First-principles data

a single Sn adatom on monolayer MoTe2, unreacted with the surface
functional: HSE06+D3(BJ)//r2SCAN+rVV10
remark: the same calculation in r2SCAN+rVV10 missed its lab check
E_bind vs. free atom (> 0 if bound): 1.44 eV

one magnesium atom adsorbed on the bare (0001) face of β-phase Si3N4, no chemical reaction with the support
functional: rev-vdW-DF2
remark: the same calculation in r2SCAN+rVV10 missed its lab check; the intact adatom is only metastable; the surface is metastable, as it has a lower form
E_bind vs. free atom (> 0 if bound): 2.87 eV

Sb monomer on the bare WC(0001) surface with W termination, no chemical reaction with the support
functional: RPBE
remark: the same calculation in r2SCAN+rVV10 missed its lab check
E_bind vs. free atom (> 0 if bound): 3.85 eV

a single Pd adatom on Rh(111), unreacted with the surface
functional: DFT-PBEsol
remark: the same calculation in r2SCAN+rVV10 missed its lab check
E_bind vs. free atom (> 0 if bound): 3.72 eV

individual cobalt atom adsorbed on Mo(110) bearing a (2×1) adlayer of oxygen in threefold-coordinated hollows at half-monolayer coverage, including reactions with the surface
functional: r2SCAN+rVV10
remark: this method missed its lab check; it reacts with the surface, and a lower structure may well be missing
E_bind vs. free atom (> 0 if bound): 3.40 eV

a single Mg adatom on Ru(0001), unreacted with the surface
functional: r2SCAN+rVV10
remark: this method missed its lab check; the program warned about an electronic state
E_bind vs. free atom (> 0 if bound): 2.70 eV

a single Pd adatom on bare TaC(100), unreacted with the surface
functional: DFT-PBEsol
remark: the same calculation in r2SCAN+rVV10 missed its lab check
E_bind vs. free atom (> 0 if bound): 3.71 eV

single W adatom on α-cristobalite SiO2(101) with 2.4 OSiMe3 and 2.4 OH per nm², no chemical reaction with the support
functional: DFT-PBEsol
remark: the same calculation in r2SCAN+rVV10 missed its lab check; may include a change of the surface itself; an atom lies within the surface; rests on an intact structure that is metastable against reacting with the surface
E_bind vs. free atom (> 0 if bound): 0.36 eV